Simulation summary

DFT (PBEsol) gives the (110) face of MgPd$_{8}$ in I4/mmm, tetragonal (d$_{slab}$ = 11.7 Å) a surface energy of 1.86 J/m². WC gives NbO in Pm-3m a density of states within about 0.4 eV of the Fermi level of 0.418 states/eV per atom. HSE06 hybrid DFT predicts that the (010) surface of Mg5CdS6 in C2/m (16.6 Å film) has a calculated band gap of 2.38 eV. r2SCAN meta-GGA gives a neutral N interstitial defect in shandite-type Pd$_{3}$Tl$_{2}$S$_{2}$ (28-site supercell) a largest shift of a host atom of 0.527 Å. HSE06 hybrid DFT predicts that a N dopant on a Si site in SrSi2-type BaSi$_{2}$ (with 12.5% nitrogen) has a calculated widest gap near the Fermi level of 0.251 eV and a calculated gap between filled and empty levels of 0.000 eV. Experiment gives undoped BaSi2 (phase not stated) a band gap of 1.3 eV (indirect, approximate). HSE06 hybrid DFT predicts that a Sn dopant on a Sc site (site 4 of 4) in YSc$_{4}$AlN$_{6}$ in Pm, monoclinic (site fraction 1/16) (remark: doubtful: it includes the strain energy of another functional's geometry) has a substitution energy of 5.51 eV. HISS gives the (010) face of Pd$_{3}$Au$_{4}$Cu in C2/m, monoclinic (d$_{slab}$ = 8.0 Å) a density of states within about 0.2 eV of the Fermi level of 0.174 states/eV per atom. DFT (PBEsol) gives Ce substituting for La in LaAlWO6 in P312 (1 in 6) (remark: doubtful: the moment doesn't fit the electron count, so bands are partly filled on this k-mesh) a calculated widest gap near the Fermi level of 3.119 eV and a calculated gap between filled and empty levels of 0.000 eV. DFT (PBEsol) predicts that the (100) surface of Ba8Au2P in C2/m (19.9 Å film) has a calculated band gap of 0.00 eV. GW (G₀W₀@PBE) gives the (010) face of Y$_{2}$Se$_{3}$ in C2/c, monoclinic (d$_{slab}$ = 12.0 Å) a calculated band gap of 3.29 eV. r2SCAN meta-GGA gives the (110) surface of BeZnS2 in Pmn21 (9.7 Å film) a surface energy of 1.15 J/m². r2SCAN meta-GGA gives Pd$_{8}$Cd$_{3}$Ga in P1, triclinic a density of states within about 0.4 eV of the Fermi level of 0.344 states/eV per atom and an energy of mixing from Pd2Cd and Pd2Ga in the C2/m structure of 1.726 meV/atom. MACE-MPA-0 (machine-learned potential) predicts that a neutral Al vacancy (site 3 of 3) in Ba$_{2}$GaAl$_{4}$Si$_{3}$ in P$\bar{4}$m2, tetragonal (supercell size: 40 atoms, reference: pure elements) has a formation energy of 0.60 eV. r2SCAN+D3(BJ) gives a nanosheet of HgVO$_{3}$ in P$\bar{1}$, triclinic (layer count 2) (remark: doubtful) a mean electron effective mass of 4.83 electron masses. r2SCAN meta-GGA gives a Rb dopant on a K site (site 1 of 2) in α-KTe (site fraction 1/18) a substitution energy of 0.02 eV. DFT (PBEsol) predicts that ZnSnO$_{3}$ in C2, monoclinic (remark: doubtful) has a hole mass (harmonic mean over directions) of 1.423 m_e. DFT (PBEsol) gives Rh4Ni in Immm a bulk modulus of 283 GPa. DFT (PBEsol) gives the (10$\bar{1}$0) face of IrCu$_{3}$ in P6$_{3}$/mmc, hexagonal (d$_{slab}$ = 9.0 Å) a calculated band gap of 0.00 eV. r2SCAN meta-GGA gives HfPdCuIn in F$\bar{4}$3m, cubic a lattice constant a of 6.457 Å, a density of 11.43 g/cm³, a mean distance to the nearest neighbour of 2.796 Å and a shortest distance between two atoms of 2.796 Å. r2SCAN meta-GGA predicts that a neutral Cu vacancy in Sc$_{2}$PdCu in Fm$\bar{3}$m, cubic (supercell size: 32 atoms, reference: pure elements) has a formation energy of 0.97 eV. PET-MAD-S 1.6 (machine-learned potential) predicts that a neutral Sb vacancy in Cs$_{4}$Rb$_{2}$SbBi in P$\bar{6}$m2, hexagonal (supercell size: 32 atoms, reference: pure elements) has a formation energy of 3.01 eV. DFT (PBEsol) predicts that SrY$_{4}$Pt$_{4}$ in C2/m, monoclinic has a volume of 24.8 Å³ per atom. mBEEF gives the (11$\bar{2}$0) face of SrIrCuZn in R3m, rhombohedral (d$_{slab}$ = 4.3 Å) a density of states within about 0.2 eV of the Fermi level of 0.506 states/eV per atom. r2SCAN+SOC predicts that the (001) face of Hf$_{3}$TiIn in Cmcm, orthorhombic (d$_{slab}$ = 8.7 Å) has a work function of 4.00 eV.